First-principles data

8H-ZnS in P63mc by GGA-PBE => lattice constant a 3.848 Å, lattice constant c 25.16 Å, density 4.011 g/cm³, mean distance to the nearest neighbour 2.357 Å, shortest distance from S to its first shell of neighbours 2.357 Å, longest distance from S to its first shell of neighbours 2.361 Å; vs expt.: a = 3.82, c = 24.96 Å (8H); ZnS (hexagonal, P63mc): density = 3980 kg/m³ (298 K)